Computed values

crystal & system & theory & remark & lowest-energy charge state with the Fermi level at the valence-band maximum of orthorhombic HfO2 [e] & favored charge state at EF = EC of orthorhombic HfO2 [e] \\
\hline
interstitial-type H defect near the interface of an orthorhombic HfO2(100) layer on non-crystalline Al2O3 & 1.5 Å into the orthorhombic HfO2 from interface 1, bonded to 1 Hf + 1 O at charge +1, bonded to 2 Hf at charge -1 & DFT-HSE06 & one site in one model; shallow levels aren't counted & 1 & -1 \\